Computed values

Within ωB97X-D3(BJ), the product complex of the gas-phase reaction Si(CH3)2(N(CH3)2)2 + Si(OH)3(Si(OH)3) → Si(CH3)2(N(CH3)2)(Si(OH)3) + Si(OH)3(N(CH3)2) (singlet; second reactant: a molecular model of an oxygen vacancy, which is an Si-Si bond; surface modeled: silica) is found to have a distance between the Si and N atoms that become bonded in the reaction of 1.74 Å and a Mayer bond order for the silicon–nitrogen bond established in the course of the reaction of 0.99.
the third TS of aqueous Si–N bond scission by HF in SiF3-NHSiH3 (a molecular model of silicon nitride) (2 further explicit waters, etchant at 1 mol/L, associative path; at this point: Si-O forms) was studied in B3LYP-D4/C-PCM, where its silicon–nitrogen separation along the bond to the leaving group equals 1.929 Å, its abs(ν_imag) equals 66 1/cm, its forming Si–O bond distance equals 3.060 Å and its ∠(incoming group···central atom–leaving group) equals 90 deg.